At the r²SCAN level, BiLa3O7 [Cmcm, No. 63] shows a density of 7.09 g/cm³ and a cohesive energy of 6.01 eV/atom.
At the HSE06 level, CaGa(HAsO4)(AsO4)·2H2O [P21, No. 4] shows a calculated band gap of 5.32 eV.
At the r²SCAN level, Ga5CoU [P4/mmm, No. 123] shows a largest atomic moment of 2.17 μB, a magnetisation of 0.00 T, a size of the spin polarisation at Fermi level of 0.00 % and a lead of parallel spins over the best other order of -13.8 meV per magnetic atom.
At the r²SCAN level, the (121) facet of Al4Si [I4/m, No. 87] shows a surface energy of 0.82 J/m².
According to HSE06, double perovskite MgPb2TeO6 [Fm-3m, No. 225] has a calculated band gap of 4.21 eV.
At the r²SCAN level, Ba4Bi3 [I-43d] shows a bulk modulus of 26 GPa.
At the RPBE level, the (0001) facet of CaCu5-type Cu5La (slab: large) shows an adsorption energy of H by RPBE of -0.374 eV.
At the r2SCAN+rVV10 level, the (100) facet of CdHg2SeS2 [Cmc21, No. 36] shows a semilocal electron affinity of 4.96 eV and a semilocal ionisation energy of 5.21 eV.